| compound | functional | adatom–Mg bond length (shortest) at the most stable site [Å] | zad − z_top(clean) at the lowest-energy site [Å] | abs(μ_spin) on the adatom (Hirshfeld, lowest site) [Bohr magnetons] |
|---|---|---|---|---|
| isolated Pd adatom on Mg(0001) | r2SCAN+rVV10 | 2.46 | 1.48 | 0.00 |